DFT results

ZrTiMoPd in #216; r2SCAN; phonon-limited resistivity at 300 K: 12.4 μΩ cm
Zr2PdIn in P4/mmm; PBEsol; phonon-limited resistivity at 300 K: 24.7 μΩ cm
Hf$_{4}$MoPd in #123, constrained to the Ti$_{4}$MoPd lattice; PBEsol; phonon-limited resistivity at 300 K: 23.7 μΩ cm
TiVC in Cm; PBEsol; phonon-limited resistivity at 300 K: 117.6 μΩ cm
Nb2WRuC4 in P3m1; PBEsol; phonon-limited resistivity at 300 K: 33.6 μΩ cm
PtAu$_{2}$Zn in #99; PBEsol; phonon-limited resistivity at 300 K: 4.8 μΩ cm
KRuO$_{3}$ in #123; PBEsol; phonon-limited resistivity at 300 K: 11.8 μΩ cm
La$_{2}$Rh$_{3}$Pt in #166; r2SCAN; phonon-limited resistivity at 300 K: 42.0 μΩ cm
Ba$_{2}$ZrTaO$_{6}$ in #225; r2SCAN; phonon-limited resistivity at 300 K: 16.2 μΩ cm
LaYMo2B2N2 in P4mm; PBEsol; phonon-limited resistivity at 300 K: 15.2 μΩ cm
TiP$_{4}$ in #12, constrained to the VP$_{4}$ lattice; PBEsol; phonon-limited resistivity at 300 K: 18.4 μΩ cm
Nb$_{2}$Ti$_{2}$CN in #6; PBEsol (remark: doubtful: it relaxed to a cell whose proportions differ from the given one's by over 8%); phonon-limited resistivity at 300 K: 47.9 μΩ cm